We ran DFT (PBE) on Zr3HfO8 [I-42m, #121] (+0.75% biaxial strain in the (001) plane) and found that its mean atomic volume is 11.6 Å3/atom. When Pb3Ge2Si [P3m1, #156] (at 1.5 GPa) is calculated with PET-OMat-S (machine-learned potential), the mean atomic volume is 31.6 Å3/atom.